- the gas-phase reaction Co(MeCp)(C2H4)2 + H2 → CoH(C2H4)2 + MeCpH: r²SCAN-D4//PBE0-D3(BJ) (remark: not checked against measurements; a ground state's spin is unsure) reaction enthalpy ΔH$_{r}$ at T = 298 K 184.7 kJ mol⁻¹
- abstraction reaction SiH$_{3}$N(CH$_{3}$)$_{2}$ + NH$_{2}$ → SiH$_{2}$N(CH$_{3}$)$_{2}$ + NH$_{3}$ in the gas phase: PBE0-D3(BJ)//ωB97X-D3(BJ) enthalpy change of the reaction at 298 K -82.6 kJ mol⁻¹
- homogeneous gas-phase protolytic reaction between NbBr$_{5}$ and HCOOH producing Nb(HCOO)Br$_{4}$ and HBr: ωB97M-V//ωB97X-D3(BJ) (remark: this method missed its lab check on transition metals' reaction enthalpies) enthalpy change of the reaction at 298 K -16.4 kJ mol⁻¹, ΔG$_{r}$ at 1 bar and 100 °C -9.6 kJ mol⁻¹, ΔG$_{r}$ at 1 bar and 200 °C -8.0 kJ mol⁻¹, ΔG$_{r}$ at 1 bar and 300 °C -6.6 kJ mol⁻¹, ΔG$_{r}$ at 1 bar and 400 °C -5.3 kJ mol⁻¹
- gas-phase reaction Ru(C2H5)Cp(CO)2 → Ru(C2H5)(CO)2 + Cp: r²SCAN+rVV10//PBE0-D3(BJ) (remark: not checked against measurements) reaction enthalpy Δ$_{r}$H at T = 298 K 364.7 kJ mol⁻¹
- the gas-phase reaction CH3CHNC(CH3)NC(CH2)CH3 → CH3C(CH2)NCCH3 + CH3CHN: ωB97M-V//PBE0-D3(BJ) (remark: not checked against measurements) reaction enthalpy Δ$_{r}$H at T = 298 K 330.1 kJ mol⁻¹
- gas-phase reaction Zn(C2H5)F → Zn(C2H5) + F: CCSD(T)//PBE0-D3(BJ) (remark: not checked against measurements) reaction enthalpy Δ$_{r}$H at T = 298 K 541.4 kJ mol⁻¹
- the gas-phase protolysis SiH3N(CH3)2 + CH3OH → SiH2(N(CH3)2)(OCH3) + H2: PBE0-D3(BJ)//ωB97X-D3(BJ) enthalpy change of the reaction at 298 K -96.8 kJ mol⁻¹
- gas-phase ligand-exchange reaction RhCl(PF₃)₂ + AlI₃ → RhI(PF₃)₂ + AlClI₂: r²SCAN-D4//ωB97X-D3(BJ) (remark: not checked against measurements) enthalpy change of the reaction at 298 K -42.2 kJ mol⁻¹
- gas-phase reaction B(NiPr2)3 → BH(NiPr2)2 + iPrN=CMe2: ωB97M(2)//PBE0-D3(BJ) (remark: not checked against measurements) reaction enthalpy ΔH$_{r}$ at T = 298 K 84.4 kJ mol⁻¹
- gas-phase reaction AlEtCl2 → AlHCl2 + C2H4: CCSD(T)//PBE0-D3(BJ) (remark: not checked against measurements) reaction enthalpy ΔH$_{r}$ at T = 298 K 123.7 kJ mol⁻¹
- the gas-phase reaction Al(CH3CH(CH2)CH3)Cl2 → Al(CH3CHCH2)Cl2 + CH3: RPBE//PBE0-D3(BJ) (remark: not checked against measurements) reaction enthalpy Δ$_{r}$H at T = 298 K 279.3 kJ mol⁻¹
- gas-phase reaction AlEt2Cl + NH3 → AlEtCl(NH2) + C2H6: ωB97M(2)//PBE0-D3(BJ) (remark: not checked against measurements) reaction enthalpy ΔH$_{r}$ at T = 298 K -103.6 kJ mol⁻¹
- homogeneous gas-phase protolytic reaction between NbCl$_{5}$ and HI producing NbCl$_{4}$I and HCl: ωB97M-V//ωB97X-D3(BJ) (remark: this method missed its lab check on transition metals' reaction enthalpies) enthalpy change of the reaction at 298 K 10.4 kJ mol⁻¹, ΔG$_{r}$ at 1 bar and 100 °C 7.9 kJ mol⁻¹, ΔG$_{r}$ at 1 bar and 200 °C 7.4 kJ mol⁻¹, ΔG$_{r}$ at 1 bar and 300 °C 6.9 kJ mol⁻¹, ΔG$_{r}$ at 1 bar and 400 °C 6.4 kJ mol⁻¹
- gas-phase reaction SiH3Me + HF → SiH2MeF + H2: CCSD(T)//PBE0-D3(BJ) reaction enthalpy ΔH$_{r}$ at T = 298 K -123.8 kJ mol⁻¹
- gas-phase reaction CF2O → CFO + F: ωB97M(2)//PBE0-D3(BJ) reaction enthalpy Δ$_{r}$H at T = 298 K 504.7 kJ mol⁻¹
- gas-phase reaction TaCl4(NEt2) → TaHCl4 + EtN=CHMe: ωB97M(2)//PBE0-D3(BJ) (remark: not checked against measurements) reaction enthalpy ΔH$_{r}$ at T = 298 K 203.2 kJ mol⁻¹
- gas-phase reaction SiH3I → SiH2 + HI: ωB97M-V//PBE0-D3(BJ) (remark: not checked against measurements) reaction enthalpy Δ$_{r}$H at T = 298 K 296.2 kJ mol⁻¹
- gas-phase reaction CF2CCHCCF → CF2CCCCF + H: r²SCAN-D4//PBE0-D3(BJ) reaction enthalpy Δ$_{r}$H at T = 298 K 308.5 kJ mol⁻¹
- gas-phase formation of CH$_{3}$Si(CH$_{3}$)$_{2}$SiH$_{3}$ and SiH$_{3}$Cl from SiCl(CH$_{3}$)$_{3}$ and Si$_{2}$H$_{6}$ by silylation: CCSD(T)//ωB97X-D3(BJ) (remark: not checked against measurements) enthalpy change of the reaction at 298 K 30.1 kJ mol⁻¹
- abstraction reaction HfF$_{4}$ + SiH$_{3}$ → HfF$_{3}$ + SiH$_{3}$F in the gas phase: PBE0-D3(BJ)//ωB97X-D3(BJ) (remark: the same calculation in ωB97M-V missed its lab check on transition metals' reaction enthalpies; strong spin-orbit coupling is left out) enthalpy change of the reaction at 298 K 39.2 kJ mol⁻¹
- the gas-phase reaction CH3CHNCH3 → CH3CHN + CH3: rev-vdW-DF2//PBE0-D3(BJ) reaction enthalpy Δ$_{r}$H at T = 298 K 313.7 kJ mol⁻¹
- gas-phase reaction IrHCl2 → IrCl + HCl: ωB97M-V//PBE0-D3(BJ) (remark: not checked against measurements; spin-orbit coupling is treated only roughly) reaction enthalpy ΔH$_{r}$ at T = 298 K 221.7 kJ mol⁻¹, Gibbs free energy change of the reaction at 298 K and 1 bar 185 kJ mol⁻¹, Gibbs free energy change of the reaction at 500 K and 1 bar 159 kJ mol⁻¹, Gibbs free energy change of the reaction at 700 K and 1 bar 134 kJ mol⁻¹
- gas-phase reaction SiHMe(OEt)2 + NH3 → SiHMe(NH2)(OEt) + EtOH: ωB97M(2)//PBE0-D3(BJ) (remark: not checked against measurements) reaction enthalpy ΔH$_{r}$ at T = 298 K 48.2 kJ mol⁻¹
- gas-phase reaction N(CH3)3 → CH3N(CH2)CH3 + H: CCSD(T)//PBE0-D3(BJ) (remark: not checked against measurements) reaction enthalpy Δ$_{r}$H at T = 298 K 387.1 kJ mol⁻¹